Simulation summary

compound, system, method, remark, electronic energy of the S = 3/2 state relative to the S = 1/2 state [eV]
gaseous PtO(OH), name: hydroxooxoplatinum, PBE0-D3(BJ)//ωB97X-D3(BJ), -, 0.39
gaseous IrF2(NH2)⁺, "doublet, cation of: amidodifluoroiridium", ωB97M-V//ωB97X-D3(BJ), -, 0.58
gaseous ZrH2⁻, "doublet, anion of: zirconium dihydride", B2GP-PLYP-D3(BJ)//ωB97X-D3(BJ), spin-contaminated, 0.19
gaseous IrF3⁺, "doublet, cation of: iridium trifluoride", PBE0-D3(BJ)//ωB97X-D3(BJ), a ground state's spin is unsure, -0.04
gaseous Nb(OEt)3⁻, "doublet, anion of: triethoxoniobium", ωB97M-V//ωB97X-D3(BJ), the ion is at best metastable, 0.18
gaseous Mo(CO)2(N2)⁻, "doublet, anion of: dicarbonyl(dinitrogen)molybdenum", r2SCAN-D4//ωB97X-D3(BJ), -, 0.44
gaseous NiCl2(SMe2)⁺, "doublet, cation of: dichloro(dimethyl sulfide)nickel", r2SCAN-D4//ωB97X-D3(BJ), a ground state's spin is unsure, 0.69
gaseous Ti(C5Me5)(OMe)⁻, "doublet, anion of: methoxo(pentamethylcyclopentadienyl)titanium", B2GP-PLYP-D3(BJ)//ωB97X-D3(BJ), a ground state's spin is unsure; spin-contaminated; an electronic state is unsure; more diffuse functions might bind the anion more, 0.08
gaseous RhOF2, name: difluorooxorhodium, r2SCAN-D4//ωB97X-D3(BJ), -, 0.37
gaseous TiCl(OH)⁻, "doublet, anion of: chloro(hydroxo)titanium", B2GP-PLYP-D3(BJ)//ωB97X-D3(BJ), spin-contaminated, 0.27
gaseous Ru(C6H6)⁺, "doublet, cation of: (benzene)ruthenium", r2SCAN-D4//ωB97X-D3(BJ), -, 0.47
gaseous Rh(hfac)⁻, "doublet, anion of: (hexafluoroacetylacetonato)rhodium", B2GP-PLYP-D3(BJ)//ωB97X-D3(BJ), -, 0.29
gaseous RuS3⁻, "doublet, anion of: ruthenium trisulfide", r2SCAN-D4//ωB97X-D3(BJ), -, 0.16
gaseous RhBr4, name: rhodium tetrabromide, PBE0-D3(BJ)//ωB97X-D3(BJ), -, 0.52
gaseous Mo(NH2)4⁻, "doublet, anion of: tetraamidomolybdenum", ωB97M-V//ωB97X-D3(BJ), a ground state's spin is unsure, 0.14
gaseous Ir(Me-amd)⁻, "doublet, rearranged, anion of: (N,N'-dimethylacetamidinato)iridium", ωB97M-V//ωB97X-D3(BJ), -, 0.15